AlVSrS4 (space group P4/nbm); GGA-PBEsol; elastic stiffness c44 9.78 GPa; largest local magnetic moment (spin contribution) 1.678 μ_B; Poisson's ratio (Hill) 0.310; v_L (polycrystal) 4.408 km/s; transverse sound velocity v_t of the polycrystalline aggregate 2.312 km/s; Debye temperature (elastic) 270.9 K
BiInZn3Se6 (space group R3); SevenNet-0 (machine-learned potential); elastic stiffness c44 9.98 GPa; Poisson's ratio (Hill) 0.323; v_L (polycrystal) 2.868 km/s; transverse sound velocity v_t of the polycrystalline aggregate 1.466 km/s; Debye temperature (elastic) 161.1 K
Li5NaSe6 (space group R32); SevenNet-0 (machine-learned potential); elastic stiffness c44 1.28 GPa; Poisson's ratio (Hill) 0.383
Ni2Mn3CoFe2 (space group R3m); PET-OMat-S (machine-learned potential); elastic stiffness c44 85.30 GPa; Poisson's ratio (Hill) 0.052; v_L (polycrystal) 4.809 km/s; transverse sound velocity v_t of the polycrystalline aggregate 3.306 km/s; Debye temperature (elastic) 485.5 K
Rh2MnGe4 (space group P4/mmm); SevenNet-l3i5 (machine-learned potential); elastic stiffness c44 17.30 GPa; highest Γ-point phonon frequency of the simulation cell 234.1 cm⁻¹; Poisson's ratio (Hill) 0.427; v_L (polycrystal) 3.645 km/s; transverse sound velocity v_t of the polycrystalline aggregate 1.298 km/s; Debye temperature (elastic) 174.9 K
Mo4W2Nb3 (space group P-3m1); MACE-MPA-0 (machine-learned potential); elastic stiffness c44 145.2 GPa; Poisson's ratio (Hill) 0.341; v_L (polycrystal) 6.264 km/s; transverse sound velocity v_t of the polycrystalline aggregate 3.080 km/s; Debye temperature (elastic) 404.1 K
SrBa2Cl6 (space group P-62m); SevenNet-l3i5 (machine-learned potential); elastic stiffness c44 15.28 GPa; Poisson's ratio (Hill) 0.322; v_L (polycrystal) 3.765 km/s; transverse sound velocity v_t of the polycrystalline aggregate 1.928 km/s; Debye temperature (elastic) 209.8 K
Zn2HgMgO4 (space group I-42m); MACE-MPA-0 (machine-learned potential); elastic stiffness c44 49.19 GPa; Poisson's ratio (Hill) 0.364; v_L (polycrystal) 4.799 km/s; transverse sound velocity v_t of the polycrystalline aggregate 2.219 km/s; Debye temperature (elastic) 311.4 K
In3Co2 (space group P-3m1); PET-OMat-S (machine-learned potential); elastic stiffness c44 47.54 GPa; Poisson's ratio (Hill) 0.291; v_L (polycrystal) 4.316 km/s; transverse sound velocity v_t of the polycrystalline aggregate 2.343 km/s; Debye temperature (elastic) 297.3 K
AgUSb2 (space group P4/nmm); PET-OMat-S (machine-learned potential); elastic stiffness c44 42.62 GPa; Poisson's ratio (Hill) 0.275; v_L (polycrystal) 3.443 km/s; transverse sound velocity v_t of the polycrystalline aggregate 1.918 km/s; Debye temperature (elastic) 219.1 K
Ce2STeH2 (space group P-3m1); SevenNet-l3i5 (machine-learned potential); elastic stiffness c44 41.25 GPa; Poisson's ratio (Hill) 0.288; v_L (polycrystal) 4.255 km/s; transverse sound velocity v_t of the polycrystalline aggregate 2.320 km/s; Debye temperature (elastic) 289.3 K
InNa2BS4 (space group I-4); PET-OMAD-S (machine-learned potential); elastic stiffness c44 22.89 GPa; Poisson's ratio (Hill) 0.356; v_L (polycrystal) 4.393 km/s; transverse sound velocity v_t of the polycrystalline aggregate 2.077 km/s; Debye temperature (elastic) 251.4 K